Calculated properties

the reaction MoCpN* → Mo(Cp)* + N* on Mo(111) was studied in harmonic transition-state theory on optB88-vdW//rev-vdW-DF2 (remark: the same calculation in rev-vdW-DF2 missed its lab check on barriers), where its 200 °C forward rate constant, log10(k/s⁻¹) equals 4.4, its 300 °C forward rate constant, log10(k/s⁻¹) equals 5.9, its 400 °C forward rate constant, log10(k/s⁻¹) equals 7.0 and its log10 of the reverse rate constant in s⁻¹ at 300 °C, per site at unit coverages equals 2.6.